r2SCAN meta-GGA predicts that Ni19Si12 (space group No. 5) has an average Bader charge of Ni of -0.34 e and an average Bader charge of Si of 0.54 e.